Calculated properties

Pt2InAl (P63/mmc)
functional: r²SCAN
400–700 nm absorption cross section per volume of a sphere in water in the small-particle limit: 16 μm²/μm³
700–1350 nm absorption cross section per volume of a sphere in water in the small-particle limit: 6.2 μm²/μm³

HfSc3Y (P-1)
functional: r²SCAN
distance between nearest scandium atoms: 3.12 Å
distance between nearest hafnium atoms: 3.14 Å
nearest-neighbour bond length d(Sc–Hf): 3.18 Å
nearest-neighbour bond length d(Y–Hf): 3.23 Å

Ba2SiP3 (Cmce)
functional: r²SCAN+rVV10
nearest-neighbour bond length d(Si–P): 2.18 Å
nearest-neighbour bond length d(Ba–P): 3.18 Å

Ga4Pd2Ba3 (P-6m2)
functional: r²SCAN
Ba 5d PDOS at E_F (states/eV/Ba atom): 0.63
Pd 4d PDOS at E_F (states/eV/Pd atom): 0.23
Ga 4s PDOS at E_F (states/eV/Ga atom): 0.021
Ga 4p PDOS at E_F (states/eV/Ga atom): 0.67

LaCsGeI6 (P312)
functional: r²SCAN+rVV10
valence-band hole effective mass within the ab plane: 5.2 m_0
c-axis hole effective mass: 6.0 m_0

NbRb2S3 (P-1)
functional: r²SCAN+rVV10 shifted to the HSE06 gap
static refractive index n(0): 2.10
ion-clamped dielectric constant: 4.40
refractive index at 589 nm: 2.33
Δn (long-wavelength limit): 0.225
Δn at 589 nm: 0.385
direct absorption edge (α = 1 μm⁻¹): 2.15 eV

Al3Pd4Mg2 (C2/m)
functional: r²SCAN
nearest-neighbour bond length d(Pd–Al): 2.51 Å
nearest-neighbour bond length d(Mg–Pd): 2.68 Å

L12 Pt3Tm
functional: r²SCAN
ε_2^inter(3 eV): 20
ε_2^inter(5 eV): 12

La4AsSe2S (P2/m)
functional: r²SCAN+rVV10
nearest-neighbour bond length d(La–S): 2.96 Å
nearest-neighbour bond length d(La–As): 2.99 Å
nearest-neighbour bond length d(La–Se): 3.06 Å

Rb2CrSe2 (Ibam)
functional: r²SCAN+rVV10
net magnetic moment μ: 0.00 Bohr magnetons per atom

Rh3Si (Pnma)
functional: r²SCAN
ε_2^inter(0.5 eV): 98
ε_2^inter(0.75 eV): 80
ε_2^inter(1 eV): 70
ε_2^inter(1.25 eV): 51
ε_2^inter(1.5 eV): 35
ε_2^inter(2 eV): 28

Ga4Co5Ge (P4/mmm)
functional: r²SCAN
formation energy per atom: -0.13 eV atom⁻¹

In3AuZr12 (P4/mmm)
functional: r²SCAN
calculated electronic band gap: 0.00 eV

NbHfN (P4/nmm)
functional: r²SCAN
bulk modulus K: 220 GPa

ScCa2NaBr8 (P2/m)
functional: r²SCAN+rVV10
hole effective mass at 21° from the a axis: 2.1 m_0
hole effective mass at 21° from the normal to the ab plane: 4.0 m_0
hole effective mass along b: 6.0 m_0

RbPSe6 (Pca21)
functional: r²SCAN+rVV10
effective electron mass in the b direction: 2.2 m_0
effective electron mass in the a direction: 3.2 m_0
electron effective mass along c: 3.8 m_0